Simulation summary

glassy Si0.66Ba0.18Al0.16O0.55N0.79
functional: r²SCAN+rVV10
remark: a learned potential made the glass; this method failed its lab check; its conductivities tend to be low
Allen-Feldman thermal conductivity (100 K): 0.345 W/(m K)
Allen-Feldman thermal conductivity (150 K): 0.524 W/(m K)
Allen-Feldman thermal conductivity (200 K): 0.659 W/(m K)
Allen-Feldman thermal conductivity (250 K): 0.758 W/(m K)
Allen-Feldman thermal conductivity (400 K): 0.933 W/(m K)
Allen-Feldman thermal conductivity (500 K): 0.994 W/(m K)

glassy Ge20Te80
functional: r²SCAN+rVV10
remark: a learned potential made the glass; this method failed its lab check; its conductivities tend to be low
Allen-Feldman thermal conductivity (600 K): 0.125 W/(m K)

glassy Si0.58Mg0.34Ca0.08O1.07N0.34
functional: r²SCAN+rVV10
remark: a learned potential made the glass; this method failed its lab check; its conductivities tend to be low
Allen-Feldman thermal conductivity (100 K): 0.490 W/(m K)
Allen-Feldman thermal conductivity (150 K): 0.718 W/(m K)
Allen-Feldman thermal conductivity (200 K): 0.875 W/(m K)
Allen-Feldman thermal conductivity (250 K): 0.985 W/(m K)
Allen-Feldman thermal conductivity (400 K): 1.17 W/(m K)
Allen-Feldman thermal conductivity (500 K): 1.23 W/(m K)

glassy Al2O3-HfO2-La2O3 (molar ratio 53.5:42.5:3.9)
functional: r²SCAN+rVV10
remark: a learned potential made the glass; this method failed its lab check; its conductivities tend to be low
Allen-Feldman thermal conductivity (600 K): 1.25 W/(m K)

amorphous Al78Si22 oxynitride with 50% N
functional: r²SCAN+rVV10
remark: a learned potential made the glass; this method failed its lab check; its conductivities tend to be low
Allen-Feldman thermal conductivity (600 K): 1.85 W/(m K)

glassy SiO2-ZnO-Al2O3 (molar ratio 67:26.6:6.4)
functional: r²SCAN+rVV10
remark: a learned potential made the glass; this method failed its lab check; its conductivities tend to be low
Allen-Feldman thermal conductivity (100 K): 0.417 W/(m K)
Allen-Feldman thermal conductivity (150 K): 0.565 W/(m K)
Allen-Feldman thermal conductivity (200 K): 0.667 W/(m K)
Allen-Feldman thermal conductivity (250 K): 0.739 W/(m K)
Allen-Feldman thermal conductivity (400 K): 0.868 W/(m K)
Allen-Feldman thermal conductivity (500 K): 0.914 W/(m K)

amorphous Zn46Ga32Sn22 oxide
functional: r²SCAN+rVV10
remark: a learned potential made the glass; this method failed its lab check; its conductivities tend to be low
Allen-Feldman thermal conductivity (600 K): 0.932 W/(m K)

glassy Te51Ge49
functional: r²SCAN+rVV10
remark: a learned potential made the glass; this method failed its lab check; its conductivities tend to be low
Allen-Feldman thermal conductivity (100 K): 0.164 W/(m K)
Allen-Feldman thermal conductivity (150 K): 0.172 W/(m K)
Allen-Feldman thermal conductivity (200 K): 0.175 W/(m K)
Allen-Feldman thermal conductivity (250 K): 0.176 W/(m K)
Allen-Feldman thermal conductivity (400 K): 0.178 W/(m K)
Allen-Feldman thermal conductivity (500 K): 0.178 W/(m K)

glassy B11C46N8Si35 (ρ = 2.866 g/cm³)
functional: r²SCAN+rVV10
remark: a learned potential made the glass; this method failed its lab check; its conductivities tend to be low
Allen-Feldman thermal conductivity (600 K): 1.74 W/(m K)

glassy Al0.57Hf0.43O0.69N0.69
functional: r²SCAN+rVV10
remark: a learned potential made the glass; this method failed its lab check; its conductivities tend to be low
Allen-Feldman thermal conductivity (600 K): 1.02 W/(m K)

amorphous Si50As20Te30
functional: r²SCAN+rVV10
remark: a learned potential made the glass; this method failed its lab check; its conductivities tend to be low
Allen-Feldman thermal conductivity (100 K): 0.139 W/(m K)
Allen-Feldman thermal conductivity (150 K): 0.154 W/(m K)
Allen-Feldman thermal conductivity (200 K): 0.162 W/(m K)
Allen-Feldman thermal conductivity (250 K): 0.166 W/(m K)
Allen-Feldman thermal conductivity (400 K): 0.172 W/(m K)
Allen-Feldman thermal conductivity (500 K): 0.173 W/(m K)

glassy ZrO2-Bi2O3 (molar ratio 75:25)
functional: r²SCAN+rVV10
remark: a learned potential made the glass; this method failed its lab check; its conductivities tend to be low
Allen-Feldman thermal conductivity (100 K): 0.347 W/(m K)
Allen-Feldman thermal conductivity (150 K): 0.491 W/(m K)
Allen-Feldman thermal conductivity (200 K): 0.595 W/(m K)
Allen-Feldman thermal conductivity (250 K): 0.667 W/(m K)
Allen-Feldman thermal conductivity (400 K): 0.778 W/(m K)
Allen-Feldman thermal conductivity (500 K): 0.810 W/(m K)

glassy B0.25C0.61H0.14 (ρ = 2.478 g/cm³)
functional: r²SCAN+rVV10
remark: a learned potential made the glass; this method failed its lab check; its conductivities tend to be low
Allen-Feldman thermal conductivity (600 K): 2.45 W/(m K)

glassy Ge38Se37Sb25
functional: r²SCAN+rVV10
remark: a learned potential made the glass; this method failed its lab check; its conductivities tend to be low
Allen-Feldman thermal conductivity (100 K): 0.164 W/(m K)
Allen-Feldman thermal conductivity (150 K): 0.174 W/(m K)
Allen-Feldman thermal conductivity (200 K): 0.178 W/(m K)
Allen-Feldman thermal conductivity (250 K): 0.180 W/(m K)
Allen-Feldman thermal conductivity (400 K): 0.182 W/(m K)
Allen-Feldman thermal conductivity (500 K): 0.183 W/(m K)

glassy TiO2-doped HfO2 (14 mol% TiO2)
functional: r²SCAN+rVV10
remark: a learned potential made the glass; this method failed its lab check; its conductivities tend to be low
Allen-Feldman thermal conductivity (100 K): 0.412 W/(m K)
Allen-Feldman thermal conductivity (150 K): 0.579 W/(m K)
Allen-Feldman thermal conductivity (200 K): 0.709 W/(m K)
Allen-Feldman thermal conductivity (250 K): 0.805 W/(m K)
Allen-Feldman thermal conductivity (400 K): 0.961 W/(m K)
Allen-Feldman thermal conductivity (500 K): 1.01 W/(m K)

glassy Sb56Te44
functional: r²SCAN+rVV10
remark: a learned potential made the glass; this method failed its lab check; its conductivities tend to be low
Allen-Feldman thermal conductivity (100 K): 0.150 W/(m K)
Allen-Feldman thermal conductivity (150 K): 0.156 W/(m K)
Allen-Feldman thermal conductivity (200 K): 0.159 W/(m K)
Allen-Feldman thermal conductivity (250 K): 0.160 W/(m K)
Allen-Feldman thermal conductivity (400 K): 0.161 W/(m K)
Allen-Feldman thermal conductivity (500 K): 0.161 W/(m K)

glassy In2O3-SnO2 (46.2 mol% SnO2, balance In2O3)
functional: r²SCAN+rVV10
remark: a learned potential made the glass; this method failed its lab check; its conductivities tend to be low
Allen-Feldman thermal conductivity (600 K): 0.846 W/(m K)

amorphous Ge36As30Te34
functional: r²SCAN+rVV10
remark: a learned potential made the glass; this method failed its lab check; its conductivities tend to be low
Allen-Feldman thermal conductivity (600 K): 0.164 W/(m K)

glassy SnO2-MgO-SiO2 (molar ratio 59:21:20)
functional: r²SCAN+rVV10
remark: a learned potential made the glass; this method failed its lab check; its conductivities tend to be low
Allen-Feldman thermal conductivity (100 K): 0.408 W/(m K)
Allen-Feldman thermal conductivity (150 K): 0.553 W/(m K)
Allen-Feldman thermal conductivity (200 K): 0.652 W/(m K)
Allen-Feldman thermal conductivity (250 K): 0.720 W/(m K)
Allen-Feldman thermal conductivity (400 K): 0.827 W/(m K)
Allen-Feldman thermal conductivity (500 K): 0.860 W/(m K)

amorphous In85Si8Mg7 oxide
functional: r²SCAN+rVV10
remark: a learned potential made the glass; this method failed its lab check; its conductivities tend to be low
Allen-Feldman thermal conductivity (100 K): 0.420 W/(m K)
Allen-Feldman thermal conductivity (150 K): 0.550 W/(m K)
Allen-Feldman thermal conductivity (200 K): 0.639 W/(m K)
Allen-Feldman thermal conductivity (250 K): 0.700 W/(m K)
Allen-Feldman thermal conductivity (400 K): 0.791 W/(m K)
Allen-Feldman thermal conductivity (500 K): 0.818 W/(m K)

glassy SiO2-ZrO2-B2O3 (molar ratio 62.6:25.7:11.7)
functional: r²SCAN+rVV10
remark: a learned potential made the glass; this method failed its lab check; its conductivities tend to be low
Allen-Feldman thermal conductivity (600 K): 0.809 W/(m K)

amorphous Sb32Ge7Se61
functional: r²SCAN+rVV10
remark: a learned potential made the glass; this method failed its lab check; its conductivities tend to be low
Allen-Feldman thermal conductivity (100 K): 0.148 W/(m K)
Allen-Feldman thermal conductivity (150 K): 0.158 W/(m K)
Allen-Feldman thermal conductivity (200 K): 0.162 W/(m K)
Allen-Feldman thermal conductivity (250 K): 0.164 W/(m K)
Allen-Feldman thermal conductivity (400 K): 0.167 W/(m K)
Allen-Feldman thermal conductivity (500 K): 0.167 W/(m K)

glassy Al2O3-Ta2O5 (molar ratio 51:49)
functional: r²SCAN+rVV10
remark: a learned potential made the glass; this method failed its lab check; its conductivities tend to be low
Allen-Feldman thermal conductivity (100 K): 0.346 W/(m K)
Allen-Feldman thermal conductivity (150 K): 0.494 W/(m K)
Allen-Feldman thermal conductivity (200 K): 0.606 W/(m K)
Allen-Feldman thermal conductivity (250 K): 0.691 W/(m K)
Allen-Feldman thermal conductivity (400 K): 0.841 W/(m K)
Allen-Feldman thermal conductivity (500 K): 0.892 W/(m K)

glassy HfO2-WO3 (molar ratio 60:40)
functional: r²SCAN+rVV10
remark: a learned potential made the glass; the cells have voids; this method failed its lab check; its conductivities tend to be low
Allen-Feldman thermal conductivity (100 K): 0.299 W/(m K)
Allen-Feldman thermal conductivity (150 K): 0.395 W/(m K)
Allen-Feldman thermal conductivity (200 K): 0.465 W/(m K)
Allen-Feldman thermal conductivity (250 K): 0.518 W/(m K)
Allen-Feldman thermal conductivity (400 K): 0.611 W/(m K)
Allen-Feldman thermal conductivity (500 K): 0.643 W/(m K)